crystal & functional & r_max(Ti–F), adsorbate-internal bonds [Å] \\
\hline
TiF4 on the silicon-terminated (021) surface of C49-phase TiSi2 (lattice parameters a < c < b) & rev-vdW-DF2 & 1.78 \\